First-principles data

1. cubic LaReN3 in Pm-3m: DFT (r2SCAN) net moment 0.00 μB/atom
2. Ca3MgB16O28 in Pm: DFT (r2SCAN) net moment 0.00 μB/atom
3. tetragonal Tm2In in I4/mmm: DFT (r2SCAN) (remark: 4f moments left out; the magnetic order is undecided) net moment 0.00 μB/atom
4. tetragonal RbAg2SbS4 in I-42m: DFT (r2SCAN) net moment 0.00 μB/atom
5. ThCr2Si2-type LaCo2P2 in I4/mmm: DFT (r2SCAN) (remark: the magnetic order is undecided) net moment 0.00 μB/atom; vs experimental value: saturation moment per atom = 0.156 μB (tetragonal, magnetic measurement)
6. monoclinic LiYS2 in Cm: DFT (r2SCAN) net moment 0.00 μB/atom
7. K2PdBr4 in I4/mmm: r²SCAN+rVV10 net moment 0.00 μB/atom
8. orthorhombic VCrP in Pnma: DFT-PBE net moment 0.00 μB/atom